DFT (PBEsol) predicts that an ordered alloy with silicon at a site fraction x = 1/8 on the titanium sublattice of TiN [Fm-3m, #225] (neutral Ti7SiN8 cell of symmetry Fm-3m, in tension along [100], other stresses relaxed) (remark: not checked against measurements; earlier instabilities weren't tested; the pure host has one before its peak) has an ideal tensile strength (ITS, first local maximum in true stress) of 33.4 GPa, an engineering strain corresponding to the ideal tensile strength of 11.2 % and a change in ideal tensile strength relative to the pure host of -6.0 %.

DFT (PBEsol) predicts that HfN [Fm-3m, #225] (in tension along [110], other stresses relaxed) (remark: the same calculation in r2SCAN missed its lab check; in r2SCAN an instability sets in before the peak) has an ideal tensile strength (ITS, first local maximum in true stress) of 50.5 GPa.

r2SCAN meta-GGA gives O_i at the Σ5 (310)[001] STGB in fcc Cu (one O atom per 0.20 nm² of boundary, pulled along its normal at 0 K with the lateral lattice held, 40-site bicrystal 3.6 Å across at its narrowest with boundaries 12 Å apart) (remark: not checked against measurements; a rearranged structure's, as it gave way in part first, so it may depend much on the loading steps; usually a few % past an instability) an ideal tensile strength (maximum normal stress) of 12.2 GPa.

DFT (PBEsol) predicts that GaN [F-43m, #216] (in tension along [100], other stresses relaxed) (remark: the same calculation in r2SCAN missed its lab check; in r2SCAN an instability sets in before the peak) has an ideal tensile strength (ITS, first local maximum in true stress) of 70.2 GPa.

DFT (PBEsol) predicts that an ordered alloy with Re on 1 of 16 Ru sites in Ru [P63/mmc] (neutral Ru15Re cell of symmetry P-6m2, in tension along [0001], other stresses relaxed) (remark: not checked against measurements; earlier instabilities weren't tested; the pure host has one before its peak) has an ideal tensile strength (ITS, first local maximum in true stress) of 48.3 GPa and an engineering strain corresponding to the ideal tensile strength of 11.2 %.

r2SCAN meta-GGA predicts that Ti2AlC [P63/mmc, #194] (MAX-phase structure, in tension along [2-1-10], other stresses relaxed) (remark: this method missed its lab check) has an ideal tensile strength (ITS, first local maximum in true stress) of 33.6 GPa and a theoretical strength as a fraction of the modulus of elasticity E of 0.111.

HSE06 on r²SCAN geometries gives InAs [F-43m, #216] (under a constant hydrostatic pressure of 4 GPa, in tension along [111], other stresses relaxed, stress and strain counted from the hydrostatic state) (remark: not checked against measurements) a tensile σ_ideal (estimated at r2SCAN ε_peak) of 15.3 GPa.

r2SCAN meta-GGA predicts that BP [F-43m, #216] (in tension along [110], other stresses relaxed) (remark: this method missed its lab check; in r2SCAN an instability sets in before the peak) has an ideal tensile strength (ITS, first local maximum in true stress) of 44.1 GPa and a theoretical strength as a fraction of the modulus of elasticity E of 0.110.

RPBE gives the Σ5 (310)[001] symmetric tilt grain boundary in CsCl-type NiAl (pulled along its normal at 0 K with the lateral lattice held, 112-site bicrystal 5.7 Å across at its narrowest with boundaries 13 Å apart, 450 eV cutoff) (remark: not checked against measurements; usually a few % past an instability) an ideal tensile strength (maximum normal stress) of 17.5 GPa.

r²SCAN+rVV10 gives BN [P63/mmc, #194] (layered hexagonal structure, in tension along [2-1-10], other stresses relaxed) (remark: this method missed its lab check; in r2SCAN+rVV10 an instability sets in before the peak) an ideal tensile strength (ITS, first local maximum in true stress) of 116.8 GPa and a theoretical strength as a fraction of the modulus of elasticity E of 0.132.

r2SCAN meta-GGA predicts that an ordered alloy with Sb on 1 of 16 W sites in W [Im-3m] (neutral W15Sb cell of symmetry Pm-3m, in tension along [100], other stresses relaxed) (remark: not checked against measurements; earlier instabilities weren't tested) has an ideal tensile strength (ITS, first local maximum in true stress) of 25.1 GPa, an engineering strain corresponding to the ideal tensile strength of 15 % and a change in ideal tensile strength relative to the pure host of -22.3 %.

DFT (PBEsol) predicts that SiO2 [P42/mnm] (rutile-type structure, in tension along [100], other stresses relaxed) (remark: the same calculation in r2SCAN missed its lab check; in r2SCAN an instability sets in before the peak) has an ideal tensile strength (ITS, first local maximum in true stress) of 34.9 GPa.

r2SCAN meta-GGA gives Ni3Al [Pm-3m] (L12 structure, in tension along [100], other stresses relaxed) (remark: the same calculation in PBEsol missed its lab check; in PBEsol an instability sets in before the peak) an ideal tensile strength (ITS, first local maximum in true stress) of 36.2 GPa.

RPBE predicts that Al3Sc [Pm-3m, #221] (L12 structure, in tension along [221], other stresses relaxed) (remark: the same calculation in r2SCAN missed its lab check) has an ideal tensile strength (ITS, first local maximum in true stress) of 10.3 GPa.

DFT (PBEsol) predicts that BeTe [F-43m, #216] (in tension along [111], other stresses relaxed) (remark: the same calculation in r2SCAN missed its lab check) has an ideal tensile strength (ITS, first local maximum in true stress) of 11.0 GPa.

RPBE gives HfB2 [P6/mmm] (AlB2-type structure, in tension along [0001], other stresses relaxed) (remark: the same calculation in r2SCAN missed its lab check) an ideal tensile strength (ITS, first local maximum in true stress) of 53.1 GPa.